scission of a ring bond in cyclo[C(CC)CHCHCHCH]*, yielding CHCHCHCHCCC*, on Mo(110) by harmonic transition-state theory on optB88-vdW//rev-vdW-DF2 (remark: the same calculation in rev-vdW-DF2 missed its lab check on barriers) => log₁₀ of the forward rate constant k<sub>f</sub> (s⁻¹) at 200 °C 3.5, log₁₀ of the forward rate constant k<sub>f</sub> (s⁻¹) at 300 °C 5.3, log₁₀ of the forward rate constant k<sub>f</sub> (s⁻¹) at 400 °C 6.5, 300 °C reverse rate constant, log10(k/s⁻¹) 3.7
the reaction NH3* + O* → NH2* + OH* on Ru(0001) precovered with 5.9 O per nm², 1.02 nm² cell by harmonic transition-state theory on rev-vdW-DF2 (remark: this method missed its lab check on clean surfaces' barriers) => log10(k<sub>f</sub>/s⁻¹) at 200 °C, per site at unit coverages 0.3, log10(k<sub>f</sub>/s⁻¹) at 300 °C, per site at unit coverages 2.5, log10(k<sub>f</sub>/s⁻¹) at 400 °C, per site at unit coverages 4.1, log10 of the site-normalized backward rate constant in s⁻¹ at unit coverages, 300 °C 9.4